Computed values

trigonal SnGeSi (space group P-3m1) was studied in r2SCAN+SOC, where its electronic density of states near the Fermi level (within about 0.4 eV) equals 0.208 states/eV per atom.
Nb6IrAu (space group Pm-3) was studied in DFT (LDA), where its electronic density of states near the Fermi level (within about 0.4 eV) equals 0.936 states/eV per atom.
A gallium atom occupying a tin lattice site (Ga_Sn) (site 2 of 3) in tetragonal Ir5Sn7 intermetallic (space group I4mm) (substituted fraction x = 1/21) was studied in HSE12s, where its electronic density of states near the Fermi level (within about 0.4 eV) equals 0.317 states/eV per atom.
A vanadium atom occupying a tantalum lattice site in A15 Ta3Au (substituted fraction x = 1/24) was studied in optB88-vdW, where its electronic density of states near the Fermi level (within about 0.4 eV) equals 1.116 states/eV per atom, its spin polarization near EF equals 1.97 %, its cell spin magnetic moment equals 2.481 Bohr magnetons and its highest spin magnetic moment among all atomic sites equals 0.851 Bohr magnetons.